Simulation summary

clean (0001) surface of cobalt, Co atom (in C11H10Co2O5; bonded to 4 C, and to 4 Co of the surface) of the adsorbed product of the step CCTBA → CO* + C11H10Co2O5* (CCTBA dissociates at its Co-C bond), coverage = 1.19/nm2 | r²SCAN on r²SCAN+rVV10 geometries (remark: the product may have lower forms) | Bader charge of Co (ground state) 0.41 e | Bader charge of Co (with the core hole, counting its charge) 0.28 e | local spin moment of Co (ground state) 0.35 μB | local spin moment of Co (with the core hole) 0.05 μB | adsorbate's gain of Bader electrons with the core hole (which overstates the charge transfer) 0.94